Simulation summary

clean Cu(111), reaction RuCpEt(CO)2 → Ru(C5H5)(CO)2* + Et* (RuCpEt(CO)2 = dicarbonyl(cyclopentadienyl)(ethyl)ruthenium), simulation cell cross-section 0.88 nm²; r2SCAN+rVV10 (remark: the saddle may be that of another motion); dTS(Ru–C) of the bond cleaved in the reaction 3.01 Å; TS imaginary frequency (lower bound) 36 cm^-1
clean Co(0001), reaction Ru(dmbd)(CO)3 → Ru(dmbd)(CO)2* + CO* (Ru(dmbd)(CO)3 = tricarbonyl(2,3-dimethylbutadiene)ruthenium), simulation cell cross-section 0.84 nm²; r2SCAN+rVV10; dTS(Ru–C) of the bond cleaved in the reaction 2.33 Å; TS imaginary frequency (lower bound) 43 cm^-1